- LaO(NO₃) (Pmmn): HSE06 calculated band gap 4.2 eV
- Ag₂FeCl₄ (Cmmm): HSE06 calculated band gap 2.9 eV
- BaSrZrSnO₆ (F4̄3m): HSE06 calculated band gap 6.0 eV
- LiAlS₂ (I4̄2d): DD-r2SCANH calculated band gap 5.5 eV
- K₂CdSiS₄ (I4̄2m): HSEsol calculated band gap 4.1 eV
- Al₄BAs₅ (I4̄): HSEsol calculated band gap 1.8 eV
- PdBi (P2₁3): PBE calculated band gap 0.0 eV [measured: PdBi (orthorhombic, Cmc21): band gap 0 eV (a metal, no gap)]
- Cs₂Au₂BrCl₅ (Cmmm): r2SCAN+rVV10 calculated band gap 0.3 eV